{"formula": "PtCaSiGe2", "sg": "I4mm", "case": "La_Ca, 20% La", "xc": "r²SCAN", "DOS within ~0.4 eV of EF [states/eV per atom]": 0.297}
{"formula": "Ti-Ta-Co compound Ti2Ta2Co", "sg": "I4/mmm", "case": "neutral v_Ta, 25-atom cell", "xc": "BEEF-vdW", "DOS within ~0.4 eV of EF [states/eV per atom]": 1.106, "spin polarization near EF [%]": -0.89, "total magnetization of the cell [μB]": 2.128, "maximum site-projected spin moment [μB]": 0.723}
{"formula": "Pd-Ag-Hg compound Pd6Ag7Hg", "sg": "C2", "xc": "PET-MAD-S 1.6 (machine-learned potential)", "B0 [GPa]": 115}
{"formula": "Fe2RhAu", "sg": "I4/mmm", "case": "(100) surface, 5.7 Å film", "xc": "r²SCAN", "total magnetic moment per atom [μ_B/atom]": 1.84}
{"formula": "Hf-Co-Al compound HfCoAl5", "sg": "P4/mmm", "case": "neutral v_Al (11-fold site), 28-atom cell", "xc": "TM", "DOS within ~0.4 eV of EF [states/eV per atom]": 0.358}
{"formula": "Co-Ni-Cu-Ag compound Co5Ni4CuAg2", "sg": "Cm", "xc": "BEEF-vdW", "total magnetic moment per atom [μ_B/atom]": 0.87}
{"formula": "francium manganese chloride (FrMnCl3)", "sg": "P63/mmc", "case": "Al_Mn, 1 in 6", "xc": "HSE06", "remark": "doubtful: it includes the strain energy of another functional's geometry", "ΔE_sub [eV]": 2.02}
{"formula": "Pt5Cu2Ga", "sg": "Pbam", "xc": "PET-OMAD-S (machine-learned potential)", "GH [GPa]": 64.25, "Young's modulus (Voigt–Reuss–Hill average) [GPa]": 175.4, "Poisson's ratio νH in the Hill approximation": 0.365, "isotropic aggregate VP [km/s]": 4.170, "polycrystalline shear wave velocity [km/s]": 1.921, "θD from elastic constants [K]": 267.5}